Calculations on an In atom (with a share of the trapped electrons; neighbours O at 2.11, 2.15, 2.20 and 2.24 Å; nearest metal Ga at 2.88 Å; 1.74 Å from the defect) at an O vacancy (charge 0; the missing O was bonded to 2 In and 1 Ga; nearest metals Ga at 1.4 Å, In at 1.7 Å, In at 2.3 Å, Ga at 3.3 Å and Zn at 3.8 Å) in low-density amorphous InGaZnO4 (4.75 g/cm³) with DFT (r2SCAN) (remark: not checked against measurements; a learned potential made the glass; with the core hole its sign may differ) yield an In 1s BE shift (initial state only) vs. mean In BE of the defect-free film of 0.17 eV and an In 1s binding energy shift in the initial-state approximation, relative to the same atom without the defect of 0.45 eV. Calculations on the reaction O-H* + O-SiH2(NEt2)* → (O)2SiH2* + HNEt2 (later ligand exchange; following O-H* + SiH2(NEt2)2 → O-SiH2(NEt2)* + HNEt2; the grafted Si is bonded to one O of the surface) on a-SiO2 with 4.1 OH/nm² (periodic surface cell, 1.45 nm²) with transition-state theory on rev-vdW-DF2//r²SCAN+rVV10 (remark: r2SCAN+rVV10 missed its lab check on barriers; may be largely strain; one patch of a glass that a learned potential made) yield a log10 of k in 1/s for the activated step at a temperature of 100 °C of 5.2, a log10 of k in 1/s for the activated step at a temperature of 200 °C of 6.7, a log10 of k in 1/s for the activated step at a temperature of 300 °C of 7.7 and a log10 of k in 1/s for the activated step at a temperature of 400 °C of 8.4.